DFT results

monoclinic CaGa2O6Te (C2/c); r²SCAN; 5p-projected electron count per Te site in the occupied bands 1.8; VBM-referenced center of mass of the occupied Te 5p partial DOS -4.59 eV; 2p-projected electron count per O site in the occupied bands 5.0; VBM-referenced center of mass of the occupied O 2p partial DOS -2.57 eV